Computed values

We ran r2SCAN-D4/SMD//B3LYP-D4 on the aqueous-phase F⁻ attack that cleaves the Si–N bond of the SiN_x model cluster Si(NH2)2(OH)-NH2 (3 additional explicit H₂O, etchant at 1 mol L⁻¹, associative reaction path) (remark: this method missed its lab check) and found that its ΔG_IM4 relative to the sum of the isolated reactants (adduct, T = 25 °C) is 18.9 kJ mol⁻¹ and its Gibbs free energy of the fifth intermediate (adduct) relative to the separated reactants at 25 °C is 20.0 kJ mol⁻¹.